First-principles data

[SevenNet-0 (machine-learned potential)] thortveitite-type Cd2As2O7 (C2/m), (110) surface, 10.9 Å film: E_surf = 0.4 J m⁻²